DFT results

formula, symmetry, functional, shear modulus [GPa], Young's modulus [GPa]
RhPS, "Pca21, #29", r2SCAN+rVV10, 115, 284